First-principles data

LAK run on intermetallic SrTl (Pm-3m), r2SCAN lattice parameters and atomic positions finished: ρ₀λ figure of merit in the constant-mean-free-path approximation = 13.6 ×10⁻¹⁶ Ω m²
ωB97X-D3(BJ) run on gaseous ZrCl3(NHMe)⁻, doublet, anion of: trichloro(methylamido)zirconium finished: θ_max(Cl–Zr–N) = 127 °